First-principles data

formula  space group  functional  remark  formation energy [eV per atom]
TiWN2  I41/amd  GGA-PBEsol  -  -0.99
LiScC  F-43m  GGA-PBEsol  -  -0.28
ScTiSnN  P-3m1, No. 164  GGA-PBEsol  -  -1.32
TaVMo2  C2/m, No. 12  BEEF-vdW  -  -0.07
CdSc3N  Pm-3m, No. 221  BLYP  -  -1.00
TlK2InCl4  P2/m, No. 10  HSE  -  -1.52
Ga3B2As5  Imm2, No. 44  BEEF-vdW  -  -0.07
MoRhPt2Al4  P4mm, No. 99  r2SCAN+SOC  -  -0.76
Cd3ZnHgSe4Te  Cm, No. 8  vdW-DF3-opt1  doubtful: it includes the strain energy of another functional's geometry  -0.44
HfNb2CN2  I4mm, No. 107  r²SCAN  -  -1.27
Ca4Ni  Pm-3m, No. 221  SCAN+rVV10  -  -0.02
AgCuAu2  Pmm2  r²SCAN  -  -0.01
Sc6Pd4AlIn  I4/mmm, No. 139  GGA-PBEsol  -  -0.75
BaAlGaTe4  P-42m  PET-OMAD-S (machine-learned potential)  -  -0.81
BaInGe  Pnma  r²SCAN  -  -0.61
YWO4  C2/c, No. 15  r²SCAN  -  -2.92
HfNbInC  P-3m1, No. 164  r2SCAN+SOC  -  -0.70
Rb2NaAgTiS4  C222  r²SCAN  -  -1.35
B1 BeTe  -  RPA@r2SCAN  -  0.04
MgAu2SiSe4  I-42m  GGA-PBEsol  -  -0.35
Au2ZnSiS2Te2  C2, No. 5  GGA-PBEsol  -  -0.20
BaSe2S  Cc, No. 9  PET-MAD-S 1.6+D3(BJ) (machine-learned potential)  doubtful: it relaxed to a cell whose proportions differ from the given one's by over 8%  -1.18
InGa3AlP5  R3m, No. 160  r²SCAN  -  -0.51
Cd4SeTe3  Pm  r²SCAN  -  -0.60